We ran r2SCAN+SOC on a neutral Hf-on-Zr antisite in HfZr2Ti2N5 (C2/m) (30-atom cell) and found that its mean density of states in a window of roughly ±0.4 eV centred on E_F is 0.364 states/eV per atom.

When a neutral cesium vacancy (V_Cs) (next to 1 Br, 6 Cs and 3 P) in Cs4PBr (R-3m, #166) (supercell size: 24 atoms) is calculated with SCAN, the mean density of states in a window of roughly ±0.4 eV centred on E_F is 0.337 states/eV per atom.

We ran revPBE on WNb3O8 (C222, #21) and found that its mean density of states in a window of roughly ±0.4 eV centred on E_F is 0.236 states/eV per atom.

We ran GGA-PBE on a substitutional gadolinium impurity at the lanthanum site (Gd_La) in CsCl-type ZnLa (substituted fraction x = 1/16) and found that its mean density of states in a window of roughly ±0.4 eV centred on E_F is 1.040 states/eV per atom, its spin polarization ratio near the Fermi energy is -5.24 %, its total spin magnetic moment of the cell is 7.388 μ_B and its largest atomic spin magnetic moment is 7.122 μ_B.

When CSi3 (P-4m2, #115) is calculated with GGA-PBEsol, the mean density of states in a window of roughly ±0.4 eV centred on E_F is 0.152 states/eV per atom.

When a substitutional sodium impurity at the strontium site (Na_Sr) in SrLi2 (Fd-3m, #227) (substituted fraction x = 1/16) is calculated with GGA-PBEsol, the mean density of states in a window of roughly ±0.4 eV centred on E_F is 0.777 states/eV per atom.

When Hg5STe4 (R3m, #160) is calculated with BLYP, the mean density of states in a window of roughly ±0.4 eV centred on E_F is 0.084 states/eV per atom.

We ran GGA-PBEsol on a neutral hafnium self-interstitial (Hf_i) in VHfN2 (P-6m2, #187) (supercell size: 32 atoms) and found that its mean density of states in a window of roughly ±0.4 eV centred on E_F is 0.575 states/eV per atom.

When B8N7P (Pm, #6) is calculated with r²SCAN (remark: doubtful: the average over energy may be far from the value at the Fermi level itself, and can even change the other way), the mean density of states in a window of roughly ±0.4 eV centred on E_F is 0.002 states/eV per atom.

We ran GGA-PBEsol on a neutral beryllium-on-iridium antisite (Be_Ir) in CuIrBeLi (F-43m, #216) (supercell size: 32 atoms) and found that its mean density of states in a window of roughly ±0.4 eV centred on E_F is 0.255 states/eV per atom.

When orthorhombic platinum monosilicide is calculated with AM05, the mean density of states in a window of roughly ±0.4 eV centred on E_F is 0.251 states/eV per atom.

We ran revPBE on cubic palladium diselenide and found that its mean density of states in a window of roughly ±0.4 eV centred on E_F is 0.563 states/eV per atom.